DFT results

rutile germanium oxide (P42/mnm, no. 136), -0.8% uniaxial strain along [100]; DFT-PBE; hole conductivity effective mass (directional harmonic mean) 1.371 m0; strain energy 0.355 meV atom⁻¹; axial stress under uniaxial loading (tensile positive) -1.389 GPa
tetragonal PbZrO3 (lead zirconium oxide) (P4mm, no. 99); rev-vdW-DF2; hole conductivity effective mass (directional harmonic mean) 0.549 m0
tetragonal YNbO4 (yttrium orthoniobate) (P-4m2, no. 115), at 2 GPa; rVV10 (remark: doubtful); hole conductivity effective mass (directional harmonic mean) 1.377 m0
rhombohedral GeSnBr2I2 (R3m, no. 160); DFT-PBE; hole conductivity effective mass (directional harmonic mean) 2.009 m0
rhombohedral sodium yttrium iron oxide NaY2FeO6 (R-3, no. 148), +3% uniaxial strain along [0001]; DFT-PBEsol; hole conductivity effective mass (directional harmonic mean) 3.774 m0; maximum site-projected spin moment 2.390 μB; strain energy 3.926 meV atom⁻¹; axial stress under uniaxial loading (tensile positive) 3.957 GPa
tetragonal indium gallium telluride In3GaTe4 (I422, no. 97), +3% biaxial strain in the (001) plane; DFT-PBE (remark: doubtful: the gap is so narrow that the bands may be inverted); hole conductivity effective mass (directional harmonic mean) 0.403 m0
tetragonal MgGeAs2 (magnesium germanium diarsenide) (I-42d, no. 122); rev-vdW-DF2; hole conductivity effective mass (directional harmonic mean) 0.140 m0
monoclinic lead zirconium titanium oxide Pb3ZrTi2O9 (Pm, no. 6), +0.8% biaxial strain in the (010) plane; DFT-PBE (remark: doubtful); hole conductivity effective mass (directional harmonic mean) 0.624 m0
orthorhombic gallium aluminum nitride Ga2AlN3 (Cmc21, no. 36), -0.8% biaxial strain in the (001) plane; DFT-PBEsol; hole conductivity effective mass (directional harmonic mean) 0.595 m0; strain energy 2.058 meV atom⁻¹; avg. in-plane stress (+ = tension) -3.621 GPa
Na2La2Zr3O10 (I4/mmm); r2SCAN+D3(BJ) (remark: doubtful); hole conductivity effective mass (directional harmonic mean) 1.420 m0
hexagonal Li3Cl2Br (P-6m2, no. 187); DFT-PBE (remark: doubtful); hole conductivity effective mass (directional harmonic mean) 0.840 m0
AgCuBr2 (R3m); GFN1-xTB (tight binding) (remark: doubtful); hole conductivity effective mass (directional harmonic mean) 2.590 m0
tetragonal strontium hafnium tin oxide Sr3Hf2SnO9 (P4/mmm, no. 123), +1.8% shear strain between [110] and [001]; RPBE; hole conductivity effective mass (directional harmonic mean) 1.384 m0
MgZn2O3 (Cm), -2% uniaxial strain along [010]; DFT-PBE; hole conductivity effective mass (directional harmonic mean) 0.681 m0; strain energy 1.992 meV atom⁻¹; axial stress under uniaxial loading (tensile positive) -2.506 GPa
demicheleite-(Cl) (BiSCl) (Pnma); PBE+D3(BJ); hole conductivity effective mass (directional harmonic mean) 0.694 m0
trigonal cadmium zinc sulfide CdZn3S4 (P3m1, no. 156), -1% biaxial strain in the (0001) plane; TPSS; hole conductivity effective mass (directional harmonic mean) 0.527 m0
Ca4PSbO (I4mm); DFT-PBEsol; hole conductivity effective mass (directional harmonic mean) 0.332 m0
zinc-blende cadmium(II) telluride, -1.2% uniaxial strain along [110]; GLLB-SC; hole conductivity effective mass (directional harmonic mean) 0.212 m0; vs experiment: unstrained CdTe (zincblende, F-43m): hole mass 0.66 m_e
monoclinic SnGeSb4S8 (Cm, no. 8); DFT-PBE; hole conductivity effective mass (directional harmonic mean) 0.219 m0
Pt4S4SeTe3 (R3m); DFT-PBE; hole conductivity effective mass (directional harmonic mean) 1.151 m0
tetragonal SnHfO2S (P4/mmm, no. 123), at 2 GPa; GLLB-SC; hole conductivity effective mass (directional harmonic mean) 0.152 m0
rhombohedral nickel bismuth tin oxide NiBi2SnO6 (R3, no. 146); PBEsol+U; hole conductivity effective mass (directional harmonic mean) 2.308 m0; maximum site-projected spin moment 1.733 μB
trigonal Mo4S4Se3Te (P3m1, no. 156); DFT (LDA) (remark: doubtful: the gap is so narrow that the bands may be inverted); hole conductivity effective mass (directional harmonic mean) 1.760 m0
hexagonal indium gallium aluminum oxide In2GaAlO6 (P-6m2, no. 187), -1% biaxial strain in the (11-20) plane; DFT (LDA) (remark: doubtful); hole conductivity effective mass (directional harmonic mean) 1.781 m0